Computed values

[PBEsol] Ti₃GeO₈ [No. 115] (remark: doubtful: the cell and its end members may not have kept one structure): mixing energy relative to TiO₂ and GeO₂ in the Fd3̄m structure = -28.79 meV per atom
[rigid-ion Morse (force field)] TiGeO4 [F-43m] (remark: doubtful: the cell and its end members may not have kept one structure): mixing energy relative to TiO₂ and GeO₂ in the Fd3̄m structure = 0.767 meV per atom